Computed values

ZnS (space group Cmcm) | DFT (r2SCAN) (remark: doubtful: it includes the strain energy of another functional's geometry) | formation energy: -0.61 eV/atom; vs experiment: ZnS (sphalerite, F-43m): formation enthalpy = -205.98 kJ/mol (298.15 K)
As2Ir2O7 (space group Fd-3m, cubic) | DFT (LDA) | formation energy: -1.18 eV/atom
Ca3Ag3SbP2 (space group P-6) | WC (remark: doubtful: it includes the strain energy of another functional's geometry) | formation energy: -0.76 eV/atom
CaMgF4 (space group Cmcm) | PET-MAD-S 1.6 (machine-learned potential) | formation energy: -3.96 eV/atom
TlAlPAs (space group Cm) | MACE-MPA-0 (machine-learned potential) | formation energy: -0.17 eV/atom
CuInO2 (space group C2) | MACE-MPA-0 (machine-learned potential) (remark: doubtful: it relaxed to a cell whose proportions differ from the given one's by over 8%) | formation energy: -1.05 eV/atom
silver cadmium aluminum selenide (AgCd2AlSe4) (space group Cm, monoclinic) | PET-OMat-S (machine-learned potential) | formation energy: -0.58 eV/atom
TiW3CN3 (space group P3m1, trigonal) | DFT (PBEsol) | formation energy: -0.52 eV/atom
Ti4CN (space group Cmmm, orthorhombic) | TM | formation energy: -1.06 eV/atom
Fe-Pt-Mn compound Fe5Pt4Mn (space group P4/mmm, tetragonal) | DFT (LDA) (remark: doubtful: it includes the strain energy of another functional's geometry) | formation energy: 0.05 eV/atom
Rb2PbSe2O8 (space group R-3m) | SevenNet-l3i5 (machine-learned potential) | formation energy: -1.20 eV/atom
La-Fe-Ir-Sn compound LaFeIrSn2 (space group I-4m2, tetragonal) | DFT (r2SCAN) (remark: not the ground state) | formation energy: -0.39 eV/atom